Computed values

hcp elemental iron
functional: DFT (PBEsol)
remark: doubtful
density of states within about 0.2 eV of the Fermi energy: 1.180 states/eV per atom
⟨v$_F$⟩: 3.690 10⁵ m/s

InSbSeTe2, sheet
functional: HSEsol
remark: doubtful
E$_{vac}$ − E$_{VBM}$: 5.91 eV

AuScO$_2$ [P4/mmm]
functional: MACE-MPA-0 (machine-learned potential)
remark: doubtful: it includes the strain energy of another functional's geometry
formation energy from the elements: -1.49 eV per atom

WC-type niobium(III) nitride, +2% strain applied along the [1$\bar{1}$00] axis
functional: PBE+SOC
density of states within about 0.2 eV of the Fermi energy: 0.116 states/eV per atom

IrPt$_7$ [Cmmm], -1.5% (001) biaxial strain, out-of-plane dimension fixed
functional: DFT (PBEsol)
average distance from each atom to its closest neighbor: 2.702 Å
minimum first-shell distance around Pt: 2.695 Å
longest Pt bond length in the first coordination shell: 2.760 Å

IrAl$_3$ [P$\bar{6}$m2]
functional: r²SCAN+rVV10
bulk modulus: 133 GPa

Ni$_2$Si (dinickel silicide) [Fm$\bar{3}$m]
functional: DFT (PBE)
density of states within about 0.2 eV of the Fermi energy: 0.709 states/eV per atom
⟨v$_F$⟩: 4.332 10⁵ m/s

MnFe5Ni6 [P4/mmm]
functional: MEAM (force field)
softest optical mode frequency at q = 0 (negative if unstable): 44.64 cm^-1